We ran r2SCAN on PdAl₃ in Cmcm and found that its formation energy is -0.48 eV/atom.
We ran r2SCAN on ZrReSi in P6̄2m and found that its formation energy is -0.83 eV/atom.
When Rb₂Cu₉S₆ in Pm is calculated with r2SCAN, the formation energy is -0.48 eV/atom.
When KRhS₂ in R3̄m is calculated with r²SCAN+rVV10, the formation energy is -0.96 eV/atom.
We ran r2SCAN on Be4TeO7 in F-43m and found that its formation energy is -2.36 eV/atom.
When Ba2Sb in I4/mmm is calculated with r²SCAN+rVV10, the formation energy is -1.10 eV/atom.
We ran PBEsol on Zr₃AlC₂ MAX phase and found that its formation energy is -0.80 eV/atom.
We ran r²SCAN+rVV10 on Ta₇Mo₂Sn in P4/nmm and found that its formation energy is -0.04 eV/atom.